With HSE06-D3(BJ)//r2SCAN+rVV10, we obtain for the etch step Cl2(g) → Cl (near the surface, with no covalent bond to it) + Cl (on a further Si), with none of the surface's bonds parted (the first reaction of Cl2 near the Si-Ge back bond of (*Ge)SiCl3; once the site has reacted with 2 Cl2; Ge in place of two of the site's Si neighbours) on Si(100)-(2×1):Cl with one Cl on each dimer atom (simulation cell with a 1.18 nm² cross-section parallel to the surface) (remark: r2SCAN+rVV10 missed its lab check on barriers; a higher saddle may lie on the way; another bond may react more easily; includes the strain of a crowded layer) an intrinsic barrier from the adsorbed state of 1.55 eV, an energy of the TS referenced to the separated reactants of 1.33 eV and an overall barrier (largest rise from any state to a later one) of 1.55 eV.
With RPBE//r2SCAN+rVV10, we obtain for the etch step (*O)3Sn(OH) + HF(g) → (*O)3SnF + H2O(g) (HF replacing OH; Sn in place of the reacting Si atom) on α-cristobalite SiO2(101) at a single-silanol coverage of 4.9 groups/nm² (computational cell spanning 1.63 nm² in the surface plane) (remark: r2SCAN+rVV10 missed its lab check on barriers; a higher saddle may lie on the way; the saddle covers only a later part of the step) a kinetic barrier from the starting point of the reaction pathway of 0.15 eV, a ΔE‡ measured from the separated reactants of -0.39 eV and an overall barrier height (greatest energy of any state above any preceding one, desorption steps included) of 0.36 eV.
With optB88-vdW//r2SCAN+rVV10, we obtain for the reaction O-H* + Ru(EtCp)(dmpd) → O-Ru(dmpd)* + EtCpH (Ru(EtCp)(dmpd) = (2,4-dimethylpentadienyl)(ethylcyclopentadienyl)ruthenium) on Cu2O(100) with 5.6 bridging OH per nm² (a model of copper's native oxide) (1.43 nm² cell) (remark: r2SCAN+rVV10 missed its lab check on barriers; a higher saddle may lie on the way; crowded by its periodic images) a transition-state energy relative to the adsorbed state of 1.85 eV.
Calculations on the etch step (*Ge)2GeBr2 + HBr(g) → (*Ge)GeBr3 + *GeH (HBr breaking the Ge-Ge back bond; once the site has reacted with 1 Br2) on Br-terminated Ge(100)-(2×1) (one Br per dimer atom) (computational cell spanning 1.28 nm² in the surface plane) with r2SCAN+rVV10 (remark: this method missed its lab check on barriers; includes the strain of a crowded layer; one ligand starts as a bridge to another atom; other bonds change too) yield a ΔE‡ relative to the adsorbed reactants of 2.11 eV, a ΔE‡ measured from the separated reactants of 1.91 eV and an energy barrier for the reverse reaction of 0.37 eV.
With RPBE//r2SCAN+rVV10, we obtain for the etch step *WO2 + *O → WO3(g) (the W is an adatom, and takes O from the terrace) on W(110) with 3.5 O/nm² on the terrace (simulation cell with a 1.13 nm² cross-section parallel to the surface) (remark: not checked against measurements) an activation energy of 0.75 eV, a backward barrier from the adsorbed product state of 0.13 eV and an overall barrier height with desorption, max(Ej − Ei) for state j after state i of 4.85 eV.
Calculations on the reaction Ge (second layer) + Si (top layer) → Ge (top layer) + Si (second layer) (direct exchange between the top two layers; the two bonded atoms swap places directly, with no adatom or vacancy to help) on Cl-covered Si(001)-2×1, strained by −1.5% in its plane (2.29 nm² cell) with rev-vdW-DF2//r2SCAN+rVV10 (remark: not checked against measurements) yield an activation energy of 3.17 eV and an activation energy for the back reaction of 2.86 eV.
Calculations on the reaction HfCl4 → HfCl3* + Cl* (dissociative adsorption) on bare β-Si3N4(0001) (cell cross-section 1.50 nm² parallel to the surface) with rev-vdW-DF2//r2SCAN+rVV10 (remark: r2SCAN+rVV10 missed its lab check on barriers; a higher saddle may lie on the way; other bonds change too; the saddle covers only a later part of the step) yield a reaction barrier referenced to the starting point of the path of 1.37 eV, an apparent barrier referenced to separated reactants of -3.39 eV and an activation energy for the back reaction of 1.92 eV.
Calculations on the reaction O-H* + RuO4 → O* and (RuO4·H)* on H/O/TiN(111) with a full O layer on the next-layer N sites and an H:O ratio of 1:3, H sitting on O (cell footprint 0.93 nm²) with r2SCAN+rVV10 (remark: this method missed its lab check on barriers; includes a rearrangement of the surface) yield a transition-state energy relative to the adsorbed state of 0.01 eV.